Computed values

- ScLa5O9 (P3m1): PBEsol (remark: doubtful) directionally averaged hole effective mass (harmonic mean) 6.748 m_0
- Ge4Si3 (R3m): PBEsol directionally averaged hole effective mass (harmonic mean) 0.121 m_0